DFT results

Within r2SCAN, Ba3Ge2O7 in I4/mmm is found to have a formation energy of -2.46 eV per atom. Within r2SCAN, Ni13Zn3 in I4/mmm is found to have a density of 9.14 g/cm³, an energy above competing phases of 16 meV/atom, a cohesive energy of 4.14 eV/atom and a states at Fermi level of 0.78 per eV per atom.